Cu₂Y (#191) by r2SCAN meta-GGA => crystallographic density Dx 6.57 g/cm³, cohesive energy Ec 4.21 eV/atom, DOS at the Fermi level 0.509 per eV per atom